Computed values

compound	space group	system	theory	result
monoclinic ZrO2	P21/c, #14	tantalum–strontium complex (TaZr–SrZr)	HSE06	complex binding energy for (Sr_{Zr}–Ta_{Zr})^- formed from Sr_{Zr}^2- + Ta_{Zr}^+ (energy cost of separating the pair) 0.52 eV; complex binding energy for (Sr_{Zr}–Ta_{Zr})^2- formed from Sr_{Zr}^2- + Ta_{Zr}^0 (energy cost of separating the pair) 0.17 eV
ferroelectric orthorhombic HfO2	-	zirconium–fluorine complex (ZrHf–FO)	HSE06	complex binding energy for (F_{O}–Zr_{Hf})^+ formed from F_{O}^+ + Zr_{Hf}^0 (energy cost of separating the pair) 0.00 eV; complex binding energy for (F_{O}–Zr_{Hf})^0 formed from F_{O}^0 + Zr_{Hf}^0 (energy cost of separating the pair) 0.33 eV
α-quartz SiO2	P3221	Zr on Si's site next to interstitial Cu	HSE06	complex binding energy for EF at the VBM (energy cost of separating the pair) 0.47 eV; complex binding energy for EF at midgap (energy cost of separating the pair) 0.37 eV; complex binding energy for neutral defects (energy cost of separating the pair) 0.76 eV